Computed values

Task: estimate the transition-state theory on ωB97M-V//r²SCAN+rVV10 result for the reaction PH3 → PH2* + H* (with the H going to the surface's O, opening one of the surface's Si-O bonds) on amorphous SiO2 with 4.1 OH per nm² (1.45 nm² cell, gas at 10 Pa) (remark: r2SCAN+rVV10 missed its lab check on sticking probabilities; one patch of a glass that a learned potential made; the slab has a lower form).
Answer: Arrhenius activation energy for reaction from the adsorbed state (250 °C) 2.49 eV, log10 of the surface reaction rate constant relative to the adsorbed state, k in s⁻¹, T = 250 °C -12.1, log10 of the reverse rate constant in s⁻¹ at 250 °C 0.2 and log₁₀ of the forward reaction rate per surface site (s⁻¹) at 250 °C, back reaction ignored -19.0